Task: estimate the LDA result for BC8 C.
Answer: energy relative to the R-3 structure -127.7 meV/atom

Task: estimate the GGA-PBEsol result for cubic perovskite CdTiO₃.
Answer: energy relative to the R-3 structure 199.5 meV/atom

Q: What does WC give for paraelectric LiNbO₃ [R3̄c, rhombohedral] (remark: doubtful: it includes the strain energy of another functional's geometry)?
A: The energy relative to the R-3 structure is 10.76 meV/atom.

Task: estimate the GGA-PBE result for cubic Ba2BiTaO6 [Fm-3m].
Answer: energy relative to the R-3 structure 15.86 meV/atom